Q: What does r2SCAN+rVV10 give for 2L-NiTe?
A: The normal stiffness is 106 GPa/nm, the shear stiffness per unit area is 30.0 GPa/nm and the vdW gap between facing atomic planes is 2.97 Å.